Computed values

Si(OH)F<sub>2</sub>-F + H<sub>3</sub>O⁺(aq) (acid hydrolysis, Si–F cleavage), microsolvated by 3 extra waters, 1 mol/L etchant, associative route by r2SCAN-D4/SMD//B3LYP-D4 (remark: this method missed its lab check; probably too high, as the hydronium must stay beside the bond) → free energy of the pre-reaction complex with respect to the isolated reactants at 25 °C 26.5 kJ/mol, ΔG‡(TS1) vs. separated reactants (Si–O formation, 25 °C) 45.7 kJ/mol, relative free energy ΔG of the adduct IM1 at 25 °C (separated reactants taken as zero) 42.6 kJ/mol, TS2 free energy referenced to the free reactants (H-transfer step, T = 25 °C) 52.0 kJ/mol, ΔG of the second intermediate vs. separated reactants (adduct, 25 °C) 36.3 kJ/mol, Gibbs energy of the third activated complex (breaking of the Si-F bond and transfer of H) minus that of the separated reactants at 25 °C 69.4 kJ/mol